Computed values

monoclinic MoO2(010)/hcp Er(0001); r2SCAN+rVV10; work of separation per unit area 3.86 J/m²; minimum interfacial distance 2.13 Å; work function difference (MoO2 minus Er) 2.81 eV
Pm-3m SrTiO3(110) on F-43m GaN(110); r2SCAN+rVV10; work of separation per unit area 1.52 J/m²; minimum interfacial distance 1.85 Å; interface dipole (ID) -0.845 eV
cubic HfC(100)/cubic NaF(100), coincidence cell 2; r2SCAN+rVV10 (remark: this method failed a lab check: work of separation); work of separation per unit area 0.342 J/m²
hexagonal NiAs(10-10)/cubic NiAl(110); r2SCAN+rVV10; work of separation per unit area 1.87 J/m²; minimum interfacial distance 2.35 Å; work function difference (NiAs minus NiAl) 0.0471 eV
cubic NaBr(110)/monoclinic Cu2SiS3(010); r2SCAN+rVV10; work of separation per unit area 0.346 J/m²; minimum interfacial distance 2.36 Å; interface dipole (ID) -1.04 eV
P63/mmc Mg(0001) on R-3m RbTbSe2(0001); r2SCAN+rVV10 (remark: this method failed a lab check: work of separation); work of separation per unit area 0.203 J/m²
R-3 MgTiO3(0001) on R-3m La2GeI2(0001); r2SCAN+rVV10; work of separation per unit area 0.280 J/m²; minimum interfacial distance 3.21 Å; interface dipole (ID) 0.371 eV
cubic ZnS(100)/tetragonal Ba4Sb2O(001); r2SCAN+rVV10; work of separation per unit area 1.44 J/m²; minimum interfacial distance 2.53 Å; interface dipole (ID) 0.796 eV